According to DFT (LDA), a neutral V_In center in Na3In (#139) (32-atom supercell, Na-rich conditions) (remark: doubtful: it includes the strain energy of another functional's geometry) has a formation energy of 0.4 eV.
At the DFT (LDA) level, a neutral V_Si center in Ge6Si (#12) (56-atom supercell, Si-rich conditions) (remark: doubtful: it includes the strain energy of another functional's geometry) shows a formation energy of 2.6 eV.